{"compound": "Pt2 S3 Se2 Ta1 Te1", "space_group": "Cm, no. 8", "method": "r2SCAN+D3(BJ)+SOC", "remark": "doubtful: it includes the strain energy of another functional's geometry", "TaPt2S3Se3–TaPt2S3Te3 mixing energy (Cm endmembers as reference) [meV per atom]": -27.55}
{"compound": "O1 Rb2 Se2 Zn2", "space_group": "C2/m, no. 12", "system": "uniaxial [100] strain of -1%", "method": "r2SCAN meta-GGA", "energy relative to the unstrained structure [meV per atom]": 0.680, "uniaxial stress (tension positive) [GPa]": -0.910}
{"compound": "Y2RuTe", "space_group": "R-3m", "method": "r2SCAN meta-GGA", "theoretical density [g/cc]": 6.439, "⟨d_NN⟩ [Å]": 2.897, "cell parameter a [Å]": 4.084, "lattice constant c [Å]": 21.77, "mean Ru-site bond distance (CN = 6) [Å]": 2.810}
{"compound": "Cr1 Hf6 In3 Nb2", "space_group": "Cmmm, no. 65", "method": "GGA-PBEsol", "volume per atom [Å³/atom]": 19.7}
{"compound": "Se1 Te4 Zn5", "space_group": "I-4, no. 82", "method": "GGA-PBEsol", "average electron effective mass [m_e]": 0.08}
{"compound": "Mo1 O12 W3", "space_group": "Pm, no. 6", "system": "+0.8% equibiaxial strain in (001)", "method": "PET-MAD-S 1.6 (machine-learned potential)", "volume per atom [Å³/atom]": 14.1}
{"compound": "SnPbGe7Si", "space_group": "Cm", "method": "r2SCAN meta-GGA", "volume per atom [Å³/atom]": 25.3}
{"compound": "Ag1 Cs1 Mg1 S2", "space_group": "Cmme, no. 67", "system": "+1.5% equibiaxial strain in (010)", "method": "GGA-PBEsol", "calculated energy band gap [eV]": 2.35}